Simulation summary

4-atom molybdenum nucleus on the clean ZrN(100) surface, energetically best arrangement flat on the substrate by r2SCAN+rVV10 -> shortest Mo-Mo bond length in the cluster 2.47 Å, shortest distance to a surface N atom 2.04 Å, Bader net charge on the supported cluster (positive = electron-deficient) -0.43 e, net spin magnetisation of the cluster by Hirshfeld partitioning 3.4 μ_B, adhesion energy relative to the free cluster frozen in its supported geometry (positive = bound) 9.96 eV
a 2-atom Mo cluster on bare cubic TaN(100), distorted, lowest flat-lying form by PBEsol (remark: a soft, vacancy-free slab, unlike the real crystal) -> shortest Mo-Mo bond length in the cluster 2.28 Å, shortest distance to a surface N atom 1.97 Å, Bader net charge on the supported cluster (positive = electron-deficient) 0.14 e, net spin magnetisation of the cluster by Hirshfeld partitioning 0.0 μ_B, adhesion energy relative to the free cluster frozen in its supported geometry (positive = bound) 6.06 eV